amorphous InGaZnO4, O atom (bonded to 3 In and 1 Zn; 2.73 Å from the defect) at an O vacancy holding one H (charge +1; as H on metal; the missing O was bonded to 3 In and 1 Ga; nearest metals In at 2.1 Å, In at 2.2 Å, Ga at 2.3 Å, In at 2.3 Å and Ga at 3.3 Å) / LAK on r2SCAN geometries (remark: such values missed their lab check; a learned potential made the glass) / ¹⁷O quadrupole coupling constant (C_Q): 1.07 MHz